Computed values

formula; space group; system; method; remark; result
tricopper silicide; I4/mmm; (100)-oriented surface, slab thickness = 7.2 Å; PBE; -; density of states within about 0.2 eV of the Fermi level 0.253 states/eV per atom
C54-titanium disilicide; -; (100)-oriented surface, slab thickness = 6.0 Å; PW91; -; density of states within about 0.2 eV of the Fermi level 0.715 states/eV per atom
Al₂CS; R3̄m; (112̄0)-oriented surface, slab thickness = 8.0 Å; rev-vdW-DF2; doubtful; density of states within about 0.2 eV of the Fermi level 0.070 states/eV per atom
Rh-Co compound RhCo; P6̄m2; -; LDA (VWN); -; "density of states within about 0.2 eV of the Fermi level 1.423 states/eV per atom; mean Fermi velocity 3.097 10⁵ m/s; spin polarisation near the Fermi level 9.82 %; largest spin moment on one atom 1.778 μB"
Y-Cu-Er compound YCu₂Er; Fm3̄m; (110)-oriented surface, slab thickness = 4.8 Å; PBE; -; "density of states within about 0.2 eV of the Fermi level 1.105 states/eV per atom; spin polarisation near the Fermi level 8.47 %; largest spin moment on one atom 3.173 μB"
PdSn4; Ccce; (110) surface, 8.6 Å film; revPBE; -; density of states within about 0.2 eV of the Fermi level 0.453 states/eV per atom
CaC2-type lanthanum carbide; -; -; PBEsol; -; "density of states within about 0.2 eV of the Fermi level 0.331 states/eV per atom; mean Fermi velocity 7.478 10⁵ m/s"
Pt-Cu compound PtCu₂; P3̄m1; (112̄0)-oriented surface, slab thickness = 6.7 Å; BLYP; -; density of states within about 0.2 eV of the Fermi level 0.609 states/eV per atom
TiSSe; P63mc; -; PBEsol; doubtful; density of states within about 0.2 eV of the Fermi level 0.262 states/eV per atom
Nb₂GeSe; Imm2; (100)-oriented surface, slab thickness = 3.4 Å; PBE; -; density of states within about 0.2 eV of the Fermi level 1.025 states/eV per atom
Zn-Pt compound ZnPt; -; thin film exposing the (001) face, around 7 angstroms thick, outermost platinum swapped out for aluminum; PBE; doubtful; density of states within about 0.2 eV of the Fermi level 0.324 states/eV per atom
CuSi2P3; P3m1; (11-20) surface, 7.5 Å film; LDA; -; density of states within about 0.2 eV of the Fermi level 0.488 states/eV per atom
nickel diantimonide; Pnnm; -; r2SCAN+rVV10; -; density of states within about 0.2 eV of the Fermi level 0.400 states/eV per atom
Na-In compound NaIn₂; P6/mmm; (101̄1)-oriented surface, slab thickness = 13.8 Å; PBEsol; -; density of states within about 0.2 eV of the Fermi level 0.453 states/eV per atom
tantalum tungsten nitride (TaWN₂); P3m1; (112̄0)-oriented surface, slab thickness = 9.1 Å; r2SCAN; -; density of states within about 0.2 eV of the Fermi level 0.394 states/eV per atom
CdCuS2; P3m1; (11-20) surface, 3.8 Å film; PBE; -; density of states within about 0.2 eV of the Fermi level 0.521 states/eV per atom